First-principles data

crystal; symmetry; case; functional; density of states within about 0.4 eV of the Fermi level [states/eV per atom]
Zn3AuCa; C2/c; neutral Au vacancy defect, 30-atom cell; HSE12s; 0.394
MoWTaP3; R3; Zr atom occupying a Ta lattice site, 1 in 4; hybrid DFT (HSE06); 0.376
SnRh2Ti; I4/mmm; W atom occupying a Ti lattice site, 1 in 8; DFT (LDA); 0.665
AlNbZrC; P-3m1; Sn atom occupying an Al lattice site, 1 in 8; TM; 0.375